DFT results

TlIrHfMg (#216); PBEsol; harmonic mean of the directional hole effective masses: 0.471 m0; modulus of rigidity (Hill average): 30.77 GPa; Young's modulus (Voigt–Reuss–Hill average): 86.16 GPa; C11: 150.1 GPa; C12: 140.2 GPa
BiScBa₂O₆ (#148); PBEsol (remark: doubtful); harmonic mean of the directional hole effective masses: 1.889 m0
Ba2MgO3 (Immm); r²SCAN+D4 (remark: doubtful); harmonic mean of the directional hole effective masses: 1.607 m0
SnPb₄Se₂Te₃ (#160); TM; harmonic mean of the directional hole effective masses: 0.169 m0
AlAgSiTeSe₃ (#1); TASK (remark: doubtful); harmonic mean of the directional hole effective masses: 1.289 m0
Al₂Ga₃InP₆ (#156); r2SCAN; harmonic mean of the directional hole effective masses: 0.370 m0
SrGeS2 (R-3m); r2SCAN (remark: doubtful); harmonic mean of the directional hole effective masses: 0.526 m0
CdAs₂PbO₆ (#146); r²SCAN+rVV10 (remark: doubtful); harmonic mean of the directional hole effective masses: 4.123 m0
Li2SiTeO6 (R3); r²SCAN+rVV10; harmonic mean of the directional hole effective masses: 2.952 m0
InLiS₂ (#115); LDA; harmonic mean of the directional hole effective masses: 0.523 m0; modulus of rigidity (Hill average): 18.05 GPa; Young's modulus (Voigt–Reuss–Hill average): 47.93 GPa; C11: 91.49 GPa; C12: 22.65 GPa
CaMg2NBi (P4/mmm); mTASK; harmonic mean of the directional hole effective masses: 0.165 m0; median ħω of optical transitions: 4.662 eV
InNaS₂ (#164); WC; harmonic mean of the directional hole effective masses: 0.662 m0; modulus of rigidity (Hill average): 26.61 GPa; Young's modulus (Voigt–Reuss–Hill average): 67.64 GPa; C11: 101.2 GPa; C12: 39.64 GPa
Al2GaPO7 (Cm); PBEsol (remark: doubtful); harmonic mean of the directional hole effective masses: 3.490 m0
Cd₂Zn₄Te₅Se (#8); PBEsol; harmonic mean of the directional hole effective masses: 0.183 m0; modulus of rigidity (Hill average): 19.93 GPa; Young's modulus (Voigt–Reuss–Hill average): 52.55 GPa; highest zone-center phonon frequency of the computed cell: 189.9 1/cm; energy of mixing ΔE_mix (reference states: Cd₆Te₅Se and Zn₆Te₅Se, both in space group Cm): 10.69 meV per atom; Poisson's ratio νH in the Hill approximation: 0.318
CuLa₂LiO₂S₂ (#115); r2SCAN; harmonic mean of the directional hole effective masses: 0.868 m0
Rb₂SeF₄Br₂ (#139); r2SCAN (remark: doubtful); harmonic mean of the directional hole effective masses: 0.729 m0
Ba3In2O5Se (P4/mmm); PBEsol; harmonic mean of the directional hole effective masses: 0.681 m0; modulus of rigidity (Hill average): 35.20 GPa; Young's modulus (Voigt–Reuss–Hill average): 92.00 GPa; C11: 151.9 GPa; C12: 91.93 GPa
Tl₂LaAcSeS₃ (#6); LAK; harmonic mean of the directional hole effective masses: 0.464 m0
NbVO₅ (#129); r²SCAN+D3(BJ); harmonic mean of the directional hole effective masses: 2.410 m0
BeMgGe₂As₄ (#82); PBEsol+D3; harmonic mean of the directional hole effective masses: 0.170 m0
MgCdZn2TeS3 (Cm); optPBE-vdW; harmonic mean of the directional hole effective masses: 0.310 m0; energy of mixing ΔE_mix (reference states: MgCdZn₂S₄ and MgCdZn₂Te₄, both in space group Cm): 37.70 meV per atom
VInO3 (R-3); HSE06; harmonic mean of the directional hole effective masses: 3.030 m0; largest on-site spin moment: 1.666 μ_B
SnSc₂Se₃S (#8); HSE06; harmonic mean of the directional hole effective masses: 0.426 m0; energy of mixing ΔE_mix (reference states: Sc₂SnSe₄ and Sc₂SnS₄, both in space group C2/m): -4.422 meV per atom
Ga₄In₂TeS₃Se₂ (#8); r²SCAN+D3(BJ); harmonic mean of the directional hole effective masses: 0.671 m0; highest zone-center phonon frequency of the computed cell: 338.6 1/cm; energy of mixing ΔE_mix (reference states: InGa₂Te₂Se and InGa₂S₂Se, both in space group Cm): 4.588 meV per atom
ScYLa₂O₆ (#187); vdW-DF3-opt2; harmonic mean of the directional hole effective masses: 1.579 m0; modulus of rigidity (Hill average): 35.35 GPa; Young's modulus (Voigt–Reuss–Hill average): 95.53 GPa; C11: 140.3 GPa; C12: 93.91 GPa; C13: 49.00 GPa
Cd₃BeSTe₃ (#160); PBEsol+U; harmonic mean of the directional hole effective masses: 0.183 m0
SnCdAgCuS₂Te₂ (#5); mTASK; harmonic mean of the directional hole effective masses: 0.290 m0
Mg₂SrSi₂O₇ (#44); r²SCAN+D3(BJ) (remark: doubtful); harmonic mean of the directional hole effective masses: 3.400 m0
TlLiS (#129); r²SCAN+rVV10; harmonic mean of the directional hole effective masses: 0.784 m0
NaTlSe2 (R3m); r2SCAN (remark: doubtful); harmonic mean of the directional hole effective masses: 0.614 m0
Zn₂Mg₂S₃Te (#38); optB86b-vdW; harmonic mean of the directional hole effective masses: 0.418 m0
PtSnTiS₆ (#146); LDA; harmonic mean of the directional hole effective masses: 1.004 m0